When Pd_Si in 4H-carborundum (Wyckoff 2b site, 4-fold coordinated by C, mean neighbour distance 1.89 Å) is calculated with r2SCAN, the nearest-neighbour distance dNN of Pd (neighbour: C), charge -1 is 2.09 Å, the magnitude of the Pd displacement from its lattice site for defect charge -1 is 0.01 Å, the nearest-neighbour distance dNN of Pd (neighbour: C), charge -2 is 2.10 Å and the magnitude of the Pd displacement from its lattice site for defect charge -2 is 0.03 Å.